Calculated properties

DFT (PBE) gives Fe2HfSi2 (space group Pbcm, #57) (-3% isotropic strain within the (100) plane) a d_max from Hf to its first coordination shell of 3.243 angstrom and an out-of-plane strain ε⊥ for the (100) orientation of 2.013 %. DFT (r2SCAN) predicts that In2SnV3O8 (space group Cc) has a maximum site-projected spin moment of 2.500 Bohr magnetons.